{"formula": "InMo₃", "sg": "#223", "xc": "PET-OMAD-S (machine-learned potential)", "bulk modulus [GPa]": 225}
{"formula": "Au₂SrZn₂", "sg": "#139", "xc": "MACE-MPA-0 (machine-learned potential)", "bulk modulus [GPa]": 58}